Computed values

PET-OMat-S (machine-learned potential) predicts that neutral Vac$_\text{Se}$ (site 2 of 3) in monoclinic ordered PdTe$_{0.5}$Se$_{1.5}$ (P2$_{1}$, #4) (24-atom supercell, referenced to the pure elements) has a defect formation energy of 1.63 eV.

PBE+D3(BJ) predicts that a neutral Ti-on-Br antisite in TiBr3 (R-3) (32-atom cell, Ti-rich) has a defect formation energy of 1.19 eV.

LDA gives neutral Vac$_\text{Sb}$ (site 4 of 5) in monoclinic Al$_{6}$Sb$_{5}$As (Pm, #6) (24-atom supercell, referenced to the pure elements) (remark: doubtful: it includes the strain energy of another functional's geometry) a defect formation energy of 3.65 eV.

GGA-PBEsol gives neutral Ta$_\text{Mn}$ in rhombohedral MnTaB$_{4}$ (R3m, #160) (+1% biaxial (0001) strain, 24-atom supercell, elemental reference states) a defect formation energy of -0.09 eV.

r2SCAN+rVV10 predicts that neutral Mo$_\text{i}$ in monoclinic ReMo$_{3}$S$_{6}$Se$_{2}$ (Cm, #8) (24-atom supercell, referenced to the pure elements) (remark: doubtful: it includes the strain energy of another functional's geometry) has a defect formation energy of 1.39 eV.

optB88-vdW gives neutral Vac$_\text{Te}$ (site 2 of 6) in monoclinic Ge$_{3}$Bi$_{2}$Te$_{6}$ (Cm, #8) (33-atom supercell, referenced to the pure elements) a defect formation energy of 2.02 eV.

LDA predicts that neutral P$_\text{As}$ in monoclinic ordered In$_{0.75}$Al$_{0.25}$P$_{0.75}$As$_{0.25}$ (Pm, #6) (32-atom supercell, referenced to the pure elements) (remark: doubtful: it includes the strain energy of another functional's geometry) has a defect formation energy of 0.04 eV.

PBE+D3 gives neutral Vac$_\text{Ga}$ (site 1 of 8) in triclinic ordered GaSe$_{0.875}$S$_{0.125}$ (P1, #1) (32-atom supercell, referenced to the pure elements) (remark: doubtful: it includes the strain energy of another functional's geometry) a defect formation energy of 2.20 eV.

LDA predicts that neutral Vac$_\text{C}$ in calcite-type ZnCO$_{3}$ (40-atom supercell, referenced to the pure elements) (remark: doubtful: it includes the strain energy of another functional's geometry) has a defect formation energy of 10.12 eV.

PET-MAD-S 1.6+D3(BJ) (machine-learned potential) predicts that neutral Vac$_\text{S}$ in monoclinic ordered Sn$_{0.5}$Si$_{0.5}$SSe (C2, #5) (biaxial ε$_{∥}$ = +3% on (001) ≡ {110}_tet, 30 atoms/cell, μ$_{i}$ from the pure elements) has a defect formation energy of 2.08 eV.

LDA gives neutral Ga$_\text{In}$ in hexagonal ordered In$_{0.5}$Ga$_{0.5}$Se (P6$_{3}$mc, #186) (32-atom supercell, referenced to the pure elements) (remark: doubtful: it includes the strain energy of another functional's geometry) a defect formation energy of -0.12 eV.

PET-OMat-S (machine-learned potential) gives a neutral Si vacancy (site 2 of 3) in SnSiGe2 (P1) (24-atom cell, from the pure elements) a defect formation energy of 1.58 eV.